Relaxed structures from a DFT study of tricarbonyl(2,3-dimethylbutadiene)ruthenium adsorbed on bare RuO2(110)

They can include metastable forms and reference structures, such as a clean host or a free molecule. Learned potentials proposed many of the starting structures, and made any amorphous part.

A slab (C9H10O75Ru37, net moment 8.6 μB), relaxed in r2SCAN+rVV10 with the first 36 atoms held:
131
Lattice="11.253 0 0 -4.1649 10.4539 0 0 0 30" pbc="T T F"
O 0 0 5
O 8.683 1.742 5
O 6.114 3.484 5
O 3.544 5.227 5
O 0.975 6.969 5
O -1.594 8.711 5
O 2.367 0.725 6.229
Ru 4.341 0.871 6.229
Ru 9.967 0.871 6.229
O 6.316 1.017 6.229
O -0.202 2.467 6.229
Ru 1.772 2.613 6.229
Ru 7.398 2.613 6.229
O 3.747 2.759 6.229
O 8.481 4.21 6.229
Ru -0.797 4.356 6.229
Ru 4.829 4.356 6.229
O 1.177 4.501 6.229
O 5.911 5.952 6.229
Ru 2.26 6.098 6.229
Ru 7.886 6.098 6.229
O -1.392 6.244 6.229
O 3.342 7.694 6.229
Ru -0.31 7.84 6.229
Ru 5.316 7.84 6.229
O 7.29 7.986 6.229
O 0.773 9.436 6.229
Ru -2.879 9.582 6.229
Ru 2.747 9.582 6.229
O 4.721 9.728 6.229
O 0 0 7.457
O 8.683 1.742 7.457
O 6.114 3.484 7.457
O 3.544 5.227 7.457
O 0.975 6.969 7.457
O -1.594 8.711 7.457
O 4.325 0.855 8.103
O 1.76 2.601 8.101
O -0.804 4.339 8.101
O 7.877 6.077 8.103
O 5.303 7.818 8.104
O 2.731 9.562 8.104
Ru 3.045 1.734 9.325
Ru 0.477 3.47 9.331
Ru 9.168 5.213 9.325
Ru 6.587 6.959 9.329
Ru 4.022 8.698 9.335
O 5.103 10.292 9.338
Ru 1.457 10.437 9.329
O 1.962 0.133 9.4
O 6.701 1.58 9.351
Ru 8.674 1.722 9.41
O -0.605 1.874 9.389
O 4.13 3.325 9.367
Ru 6.103 3.466 9.409
O 8.081 3.614 9.4
O 1.558 5.063 9.368
Ru 3.528 5.211 9.413
O 5.508 5.357 9.409
O -1.009 6.809 9.367
Ru 0.966 6.949 9.413
O 2.94 7.102 9.401
O 7.671 8.552 9.35
Ru -1.608 8.694 9.408
O 0.369 8.842 9.409
Ru 7.073 10.437 9.41
O 4.337 0.882 10.555
O 1.765 2.612 10.581
O -0.796 4.348 10.581
O 7.898 6.098 10.554
O 5.338 7.869 10.572
O 2.765 9.613 10.573
O 8.654 1.651 11.339
O 6.093 3.37 11.347
O -1.694 8.65 11.346
O 7.015 10.393 11.339
O 3.487 5.146 11.352
O 0.92 6.885 11.352
Ru 4.284 0.841 12.404
Ru 1.727 2.568 12.433
Ru -0.823 4.297 12.433
O 5.928 5.861 12.421
Ru 7.88 6.033 12.404
O 3.291 7.619 12.373
O 0.682 9.418 12.421
Ru 2.227 6.05 12.527
Ru 5.269 7.737 12.455
Ru 2.668 9.5 12.455
O 2.318 0.707 12.604
O -0.233 2.421 12.615
O 8.482 4.157 12.603
Ru 4.874 4.283 12.585
Ru -0.395 7.855 12.584
Ru 9.907 0.781 12.677
O 6.244 0.924 12.664
Ru 7.388 2.517 12.684
O 3.7 2.728 12.686
O 1.143 4.452 12.736
O -1.405 6.189 12.685
O 7.231 7.885 12.663
Ru -2.965 9.537 12.684
O 4.641 9.61 12.675
O 8.658 1.657 13.832
O 6.168 3.426 13.769
O -1.67 8.74 13.768
O 7.019 10.398 13.832
O 3.713 5.327 14.047
O 1.002 7.161 14.045
O 4.923 7.214 14.477
O 2.307 8.982 14.477
C 4.013 6.372 14.752
C 1.86 7.825 14.752
H 5.676 9.271 16.038
H 8.045 0.026 16.058
Ru 3.071 7.302 16.205
C 2.113 5.87 16.792
H 6.564 0.399 16.936
H 6.608 8.07 16.926
C 5.836 8.83 17.021
C 3.403 10.444 17.037
O 1.507 4.965 17.164
C 4.59 8.249 17.632
C 3.357 9.066 17.637
H 8.142 0.647 17.698
H 6.214 9.625 17.671
H 5.465 6.339 17.948
H 1.259 9.125 17.964
C 4.579 6.946 18.081
C 2.164 8.546 18.09
H 3.835 6.562 18.763
H 2.105 7.708 18.77
